Calculated properties

formula  symmetry  case  theory  result
tetragonal KScTi2O6  I-42m  at 12 GPa  PW91  calculated E_g 2.3 eV
HfTaAl3C4  P-6m2  +0.8% uniaxial strain along [1-100]  DFT (PBEsol)  D(E) averaged from about 0.4 eV below to about 0.4 eV above E_F 0.134 states/eV per atom; total energy per atom referenced to zero strain 0.741 meV atom⁻¹; σ (uniaxial, tension positive) 2.770 GPa
monoclinic GeSi2N4  P21/m  -  HSE06 hybrid DFT  calculated minimum direct band gap 5.064 eV
orthorhombic Ag6Cu6Sn3Sb  Pmm2  -  MACE-MPA-0 (machine-learned potential)  compression modulus 77 GPa